Computed values

Task: estimate the rev-vdW-DF2//r²SCAN+rVV10 result for the etch step (*O)2ZrF2 + H2O(g) → (*O)ZrF2(OH)···*OH (H2O adding across the Zr-O back bond; once the site has reacted with 1 HF; Zr in place of the reacting Si atom; the site also has a dative bond to *OH) on hydroxylated (101) face of α-cristobalite (SiO2) bearing 4.9 Q³ silanols per nm² (cell area 1.63 nm²) (remark: r2SCAN+rVV10 missed its lab check on barriers).
Answer: intrinsic activation barrier (referenced to the adsorbed reactants) 0.75 eV, transition-state energy relative to the separated reactants -0.11 eV and activation energy of the reverse reaction 0.02 eV

Q: What does optB88-vdW//r²SCAN+rVV10 give for the reaction Si-H* + RuCpEt(CO)2 → Si-Ru(C5H5)(CO)2* + C2H6 (RuCpEt(CO)2 = dicarbonyl(cyclopentadienyl)(ethyl)ruthenium) on Si(100)-(2×1):H with one H per dimer atom (surface cell area 1.18 nm²) (remark: r2SCAN+rVV10 missed its lab check on barriers; a lower path may exist)?
A: The ΔE‡ (from the adsorbed state) is 2.03 eV and the transition-state energy relative to the separated reactants is 1.35 eV.